Calculations on CaFe2Si2 [Fmmm] with DFT (r2SCAN) yield a total magnetic moment per atom of 0.8 μ_B/atom.